We ran PET-OMat-S (machine-learned potential) on WTa6 (Fmmm) and found that its heat of formation is -0.01 eV/atom.
We ran DFT-LDA on ordered W0.5Mo0.5O3 (P4mm) and found that its heat of formation is -2.34 eV/atom.